We ran r2SCAN + a Boltzmann size-effect model on Pd<sub>2</sub>B [Pnnm] (single-crystalline, (101) top surface, in-plane current with I ⟂ [010], specularity parameter p = 0 at all surfaces) (remark: not checked against measurements; its bulk resistivity comes from a calculation that missed its lab check) and found that its electrical resistivity as a 5 nm thin film at 295 K is 30.3 micro-ohm cm, its electrical resistivity as a 10 nm thin film at 295 K is 22.0 micro-ohm cm and its electrical resistivity as a 20 nm thin film at 295 K is 17.7 micro-ohm cm.